a free-standing (0001) film of 6 cation layers cut from wurtzite (P63mc) GaN, 2×2 cell, with 4 × (NH2⁻ added on the positive face and H⁺ added on the negative face) per 35 Å² cell by r2SCAN+rVV10 (remark: not checked against measurements) → mean bond length of NH bound to 3 cations (at the polarization's negative face) 1.95 Å, mean Bader charge of NH bound to 3 cations (at the polarization's negative face) -1.16 e